Simulation summary

Y diffusion along the Σ5 (210)[001] symmetric tilt grain boundary in fcc Rh / r²SCAN (remark: this method missed its lab check; may depend on the cell's width) / Y_Rh–V_Rh pair migration barrier along [1-20]: 3.67 eV / migration energy of the Y interstitial or interstitialcy along [001]: 2.30 eV